Computed values

tetragonal Ba2FO3Y [P4/nmm], positive charge carriers (holes) | HSE06+SOC | absolute Seebeck coefficient S(T = 300 K) at doping level N = 1e+18 cm⁻³: 603 μV K⁻¹ | absolute Seebeck coefficient S(T = 300 K) at doping level N = 1e+19 cm⁻³: 407 μV K⁻¹ | absolute Seebeck coefficient S(T = 300 K) at doping level N = 1e+20 cm⁻³: 224 μV K⁻¹ | absolute Seebeck coefficient S(T = 300 K) at doping level N = 1e+21 cm⁻³: 122 μV K⁻¹
triclinic C5H5N2NaO4 [P-1], positive charge carriers (holes) | HSE06+SOC | absolute Seebeck coefficient S(T = 300 K) at doping level N = 1e+18 cm⁻³: 643 μV K⁻¹ | absolute Seebeck coefficient S(T = 300 K) at doping level N = 1e+19 cm⁻³: 445 μV K⁻¹ | absolute Seebeck coefficient S(T = 300 K) at doping level N = 1e+20 cm⁻³: 248 μV K⁻¹ | absolute Seebeck coefficient S(T = 300 K) at doping level N = 1e+21 cm⁻³: 63 μV K⁻¹
monoclinic Ag2In2S3Se [C2], CB electrons | r²SCAN+SOC (remark: The undoped crystal's own electrons and holes change the coefficient by 10 μV/K or more up to 10¹⁸ per cm³ at 900 K, and the second set's often at heavier doping and lower temperature too. Those values hang on the gap, and on giving electrons and holes the same relaxation time. r2SCAN usually makes a gap too narrow. HSE06 gives these bands a gap of 1.36 eV) | absolute Seebeck coefficient S(T = 300 K) at doping level N = 1e+18 cm⁻³: -229 μV K⁻¹ | absolute Seebeck coefficient S(T = 300 K) at doping level N = 1e+19 cm⁻³: -81 μV K⁻¹ | absolute Seebeck coefficient S(T = 300 K) at doping level N = 1e+20 cm⁻³: -25 μV K⁻¹
triclinic Ba3N8O8Si8Sr [P1], positive charge carriers (holes) | HSE06+SOC | absolute Seebeck coefficient S(T = 300 K) at doping level N = 1e+18 cm⁻³: 596 μV K⁻¹ | absolute Seebeck coefficient S(T = 300 K) at doping level N = 1e+19 cm⁻³: 398 μV K⁻¹ | absolute Seebeck coefficient S(T = 300 K) at doping level N = 1e+20 cm⁻³: 202 μV K⁻¹ | absolute Seebeck coefficient S(T = 300 K) at doping level N = 1e+21 cm⁻³: 60 μV K⁻¹
monoclinic Al2S2Se2Zn [C2], positive charge carriers (holes) | HSE06+SOC | absolute Seebeck coefficient S(T = 300 K) at doping level N = 1e+18 cm⁻³: 633 μV K⁻¹ | absolute Seebeck coefficient S(T = 300 K) at doping level N = 1e+19 cm⁻³: 436 μV K⁻¹ | absolute Seebeck coefficient S(T = 300 K) at doping level N = 1e+20 cm⁻³: 249 μV K⁻¹ | absolute Seebeck coefficient S(T = 300 K) at doping level N = 1e+21 cm⁻³: 84 μV K⁻¹
tetragonal O4TiZr [I4_1/a], CB electrons | r²SCAN+SOC | absolute Seebeck coefficient S(T = 300 K) at doping level N = 1e+18 cm⁻³: -737 μV K⁻¹ | absolute Seebeck coefficient S(T = 300 K) at doping level N = 1e+19 cm⁻³: -538 μV K⁻¹ | absolute Seebeck coefficient S(T = 300 K) at doping level N = 1e+20 cm⁻³: -340 μV K⁻¹ | absolute Seebeck coefficient S(T = 300 K) at doping level N = 1e+21 cm⁻³: -144 μV K⁻¹
orthorhombic AlGa2N3 [Imm2], positive charge carriers (holes) | HSE06+SOC | absolute Seebeck coefficient S(T = 300 K) at doping level N = 1e+18 cm⁻³: 605 μV K⁻¹ | absolute Seebeck coefficient S(T = 300 K) at doping level N = 1e+19 cm⁻³: 409 μV K⁻¹ | absolute Seebeck coefficient S(T = 300 K) at doping level N = 1e+20 cm⁻³: 233 μV K⁻¹ | absolute Seebeck coefficient S(T = 300 K) at doping level N = 1e+21 cm⁻³: 101 μV K⁻¹
diamond cubic Sn, positive charge carriers (holes) | HSE06+SOC | absolute Seebeck coefficient S(T = 300 K) at doping level N = 1e+18 cm⁻³: -96 μV K⁻¹ | absolute Seebeck coefficient S(T = 300 K) at doping level N = 1e+19 cm⁻³: 120 μV K⁻¹ | absolute Seebeck coefficient S(T = 300 K) at doping level N = 1e+20 cm⁻³: 57 μV K⁻¹
GaAlSb2 [R3m], electrons | r²SCAN+SOC (remark: The undoped crystal's own electrons and holes change the coefficient by 10 μV/K or more up to 10¹⁸ per cm³ at 900 K, and the second set's often at heavier doping and lower temperature too. Those values hang on the gap, and on giving electrons and holes the same relaxation time. r2SCAN usually makes a gap too narrow. HSE06 gives these bands a gap of 0.81 eV) | absolute Seebeck coefficient S(T = 300 K) at doping level N = 1e+18 cm⁻³: -167 μV K⁻¹ | absolute Seebeck coefficient S(T = 300 K) at doping level N = 1e+19 cm⁻³: -79 μV K⁻¹ | absolute Seebeck coefficient S(T = 300 K) at doping level N = 1e+20 cm⁻³: -70 μV K⁻¹
rhombohedral GeSn3Te4 [R3m], positive charge carriers (holes) | r²SCAN+SOC (remark: The undoped crystal's own electrons and holes change the coefficient by 10 μV/K or more up to 10¹⁸ per cm³ at 300 K, up to 10¹⁹ at 600 K and up to 10¹⁹ at 900 K, and the second set's often at heavier doping and lower temperature too. Those values hang on the gap, and on giving electrons and holes the same relaxation time. r2SCAN usually makes a gap too narrow. HSE06 gives these bands a gap of 0.17 eV) | absolute Seebeck coefficient S(T = 300 K) at doping level N = 1e+18 cm⁻³: 222 μV K⁻¹ | absolute Seebeck coefficient S(T = 300 K) at doping level N = 1e+19 cm⁻³: 107 μV K⁻¹ | absolute Seebeck coefficient S(T = 300 K) at doping level N = 1e+20 cm⁻³: 101 μV K⁻¹ | absolute Seebeck coefficient S(T = 300 K) at doping level N = 1e+21 cm⁻³: 31 μV K⁻¹
Sr3Mo2N6 [Imm2], electrons | r²SCAN+SOC | absolute Seebeck coefficient S(T = 300 K) at doping level N = 1e+18 cm⁻³: -520 μV K⁻¹ | absolute Seebeck coefficient S(T = 300 K) at doping level N = 1e+19 cm⁻³: -322 μV K⁻¹ | absolute Seebeck coefficient S(T = 300 K) at doping level N = 1e+20 cm⁻³: -131 μV K⁻¹ | absolute Seebeck coefficient S(T = 300 K) at doping level N = 1e+21 cm⁻³: -40 μV K⁻¹
orthorhombic BiMgO3 [Pnma], positive charge carriers (holes) | r²SCAN+SOC (remark: The undoped crystal's own electrons and holes change the coefficient by 10 μV/K or more up to 10²¹ per cm³ at 300 K, up to 10²¹ at 600 K and up to 10²¹ at 900 K, and the second set's often at heavier doping and lower temperature too. Those values hang on the overlap, and on giving electrons and holes the same relaxation time. r2SCAN can close a real gap. HSE06 gives these bands no gap) | absolute Seebeck coefficient S(T = 300 K) at doping level N = 1e+18 cm⁻³: 1 μV K⁻¹ | absolute Seebeck coefficient S(T = 300 K) at doping level N = 1e+19 cm⁻³: 2 μV K⁻¹ | absolute Seebeck coefficient S(T = 300 K) at doping level N = 1e+20 cm⁻³: 8 μV K⁻¹ | absolute Seebeck coefficient S(T = 300 K) at doping level N = 1e+21 cm⁻³: 35 μV K⁻¹
orthorhombic Li2O2 [Immm], CB electrons | r²SCAN+SOC | absolute Seebeck coefficient S(T = 300 K) at doping level N = 1e+18 cm⁻³: -603 μV K⁻¹ | absolute Seebeck coefficient S(T = 300 K) at doping level N = 1e+19 cm⁻³: -406 μV K⁻¹ | absolute Seebeck coefficient S(T = 300 K) at doping level N = 1e+20 cm⁻³: -218 μV K⁻¹ | absolute Seebeck coefficient S(T = 300 K) at doping level N = 1e+21 cm⁻³: -80 μV K⁻¹
monoclinic Cu2HgS2Se2Si [C2], positive charge carriers (holes) | HSE06+SOC | absolute Seebeck coefficient S(T = 300 K) at doping level N = 1e+18 cm⁻³: 457 μV K⁻¹ | absolute Seebeck coefficient S(T = 300 K) at doping level N = 1e+19 cm⁻³: 268 μV K⁻¹ | absolute Seebeck coefficient S(T = 300 K) at doping level N = 1e+20 cm⁻³: 129 μV K⁻¹ | absolute Seebeck coefficient S(T = 300 K) at doping level N = 1e+21 cm⁻³: 72 μV K⁻¹
Hg3Te2Cl2 [I213], electrons | HSE06+SOC | absolute Seebeck coefficient S(T = 300 K) at doping level N = 1e+18 cm⁻³: -518 μV K⁻¹ | absolute Seebeck coefficient S(T = 300 K) at doping level N = 1e+19 cm⁻³: -321 μV K⁻¹ | absolute Seebeck coefficient S(T = 300 K) at doping level N = 1e+20 cm⁻³: -140 μV K⁻¹ | absolute Seebeck coefficient S(T = 300 K) at doping level N = 1e+21 cm⁻³: -37 μV K⁻¹
hexagonal AgCaP [P-62m], CB electrons | r²SCAN+SOC (remark: The undoped crystal's own electrons and holes change the coefficient by 10 μV/K or more up to 10¹⁸ per cm³ at 300 K, up to 10¹⁹ at 600 K and up to 10¹⁹ at 900 K, and the second set's often at heavier doping and lower temperature too. Those values, of which some even have their sign reversed, hang on the gap, and on giving electrons and holes the same relaxation time. r2SCAN usually makes a gap too narrow. HSE06 gives these bands a gap of 0.18 eV) | absolute Seebeck coefficient S(T = 300 K) at doping level N = 1e+18 cm⁻³: -26 μV K⁻¹ | absolute Seebeck coefficient S(T = 300 K) at doping level N = 1e+19 cm⁻³: -50 μV K⁻¹ | absolute Seebeck coefficient S(T = 300 K) at doping level N = 1e+20 cm⁻³: -23 μV K⁻¹